Crystal	Symmetry	Functional	Remark	Heat of formation [eV/atom]
strontium lanthanum titanium oxide (SrLaTi<sub>2</sub>O<sub>6</sub>)	I-42m	WC	doubtful: it includes the strain energy of another functional's geometry	-3.3
AlTaPt<sub>2</sub> intermetallic	Pmm2	PET-OMAD-S (machine-learned potential)	-	-0.7
Te<sub>4</sub>O<sub>4</sub>Se<sub>3</sub>S	Cm	r2SCAN	doubtful: it includes the strain energy of another functional's geometry	-0.5
cadmium strontium sulfide (Cd<sub>2</sub>SrS<sub>3</sub>)	Immm	r2SCAN	-	-1.3
LaGa2Sb	P4/mmm	MACE-MPA-0 (machine-learned potential)	-	-0.6
Sc<sub>2</sub>SbS	R-3m	HSE06	-	-1.5
HfTeCl<sub>2</sub>	R3m	HSE06	-	-1.0
Pt<sub>10</sub>InSn intermetallic	C2/m	optB88-vdW	doubtful: it includes the strain energy of another functional's geometry	-0.2
barium zinc arsenide (Ba<sub>2</sub>ZnAs<sub>2</sub>)	Ibam	r2SCAN	-	-1.2
SnMg<sub>4</sub>Se<sub>2</sub>Te<sub>3</sub>	R3m	r2SCAN	-	-1.0
ZnCuAgSiTeSe<sub>3</sub>	P1	HSE06	-	-0.4
magnesium cadmium mercury selenide (MgCdHg<sub>3</sub>Se<sub>5</sub>)	R3m	PET-OMat-S (machine-learned potential)	-	-0.5
RhCu<sub>2</sub> intermetallic	P-3m1	rSCAN	-	0.0
H<sub>2</sub>InBr<sub>5</sub>	P1	PBEsol+D3(BJ)	-	-0.9
In4GaAsP4	R3m	BEEF-vdW	doubtful: it includes the strain energy of another functional's geometry	-0.2
Cs3RbTe2	P-4m2	optPBE-vdW	-	-1.1